With rev-vdW-DF2, we obtain for Si(nPr)(OMe)3 adsorbed on Mo(110), with half a layer of O in threefold hollows (2×1) (non-dissociative adsorption, θ = 0.55 nm⁻²) (remark: not checked against measurements) an adsorption energy (negative if bound) of -1.48 eV.

Calculations on S-substitutional Te in freestanding ML 1T-PtS₂ with HSE06 (remark: such sites, shapes and spins missed their lab check) yield a net spin moment (charge +1) of 1 μB, a distance from the Te atom to its nearest neighbour, Pt (charge +1) of 2.62 Å, a Bader charge of the Te atom (charge +1) of 0.46 e, a net spin moment (charge 0) of 0.0 μB, a distance from the Te atom to its nearest neighbour, Pt (charge 0) of 2.62 Å and a Bader charge of the Te atom (charge 0) of 0.39 e.

With binary-encounter-Bethe (BEB) theory on Hartree-Fock orbitals with an ωB97M-V threshold, we obtain for gaseous Se(NEtMe)(OH) (name: (ethylmethylamido)(hydroxo)selenium) (remark: not checked against measurements) an electron-impact ionization rate coefficient (Maxwellian electrons, kT = 2 eV) of 5.1e-16 m³/s, an electron-impact ionization rate coefficient (Maxwellian electrons, kT = 3 eV) of 3.5e-15 m³/s, an electron-impact ionization rate coefficient (Maxwellian electrons, kT = 5 eV) of 2.1e-14 m³/s and an electron-impact ionization rate coefficient (Maxwellian electrons, kT = 10 eV) of 1.1e-13 m³/s.

With transition-state theory on optB88-vdW//r2SCAN+rVV10, we obtain for HfCl4 adsorbed on 2×1 reconstruction of Si(100) with one OH and one H coadsorbed on each dimer and OH at the same end of every dimer in a row (in-plane cell area 1.18 nm², pressure of the gas 10 Pa) (remark: not checked against measurements) a log10 of the equilibrium fractional coverage by the intact molecule, ignoring reactions (250 °C) of -2.8.

Calculations on O vacancy with added N near the amorphous Al₂O₃/amorphous InGaZnO₄ interface (2.5 Å into the a-InGaZnO₄ from interface 2) with HSE06 (remark: one site in one model) yield a net spin moment (charge state +2) of 1 μB, a length of the N atom's shortest bond, to O (charge state +2) of 1.329 Å, an intrinsic atomic orbital (IAO) charge of the N atom (charge state +2) of -0.26 e and a largest Hirshfeld spin of one atom, on N (charge state +2) of 0.64 μB.

With PBEsol, we obtain for vacancy-compensated Zn-substituted B1-AlN (dopant cation fraction 18.8%, 6.25% of N sites empty) (unstressed, disorder represented by a single Al₃₉Zn₉N₄₅ quasirandom cell) (remark: not checked against measurements) a lattice constant a of 4.107 Å.

With rev-vdW-DF2, we obtain for SiClCH₃ on the Ru/Si-terminated CsCl-type RuSi(110) surface (remark: this method missed its lab check) a formation energy (against CH4(g), SiH4(g), HCl(g) and H2(g)) of -1.68 eV.

Calculations on the reaction SiCl3N(CH3)2* → SiCl2N(CH3)2* + Cl* on Si-terminated ZrSi2(021) (axes c < a < b) with rev-vdW-DF2 (remark: this method missed its lab check) yield an activation barrier from the adsorbed reactant of 0.44 eV and an energy of the transition state relative to the gas-phase reactant of -0.24 eV.